Calculated properties

Task: estimate the r2SCAN+rVV10 result for a top Ga atom (originally bonded to 3 F and 2 O) carrying 3 acnac (the surface has 3 F fewer; acnac = 4-iminopent-2-en-2-olate) on fluorine-passivated β-Ga2O3(010) with 11.6 fluorine atoms per nm² (surface unit cell of 1.37 nm²) (remark: a state may be metastable; the surface is metastable, as it has a lower form).
Answer: Bader net atomic charge (NAC) of Ga 1.95 e, total Bader charge of the ligands -1.52 e, outward atomic displacement of Ga 1.52 angstrom, shortest bond length between the Ga atom and the surface 1.91 angstrom and number of remaining Ga–surface bonds 1